Calculated properties

According to PBEsol ΔSCF on r2SCAN+rVV10 geometries, a surface Mo atom (bonded to 2 O and 10 Mo, and to Cl of the adsorbate; 1.1 Å below the adsorbate-free surface's top heavy atom; one of 2 alike) beside intact adsorbed WCl5 on Mo(110)-(2×1)-O (θ = 1/2, 3-fold hollow sites) (coverage = 0.89/nm2) (remark: its lab check passed, but had no case like this; partly dissociated, with a bond stretched by over 18%; at best metastable, as a reacted form is lower) has a core-level Mo 3d5/2 binding energy (from the Fermi level, calibrated to one measured line) of 228.22 eV and a core-level Mo 3d5/2 binding-energy shift (relative to the substrate's own line) of 0.32 eV.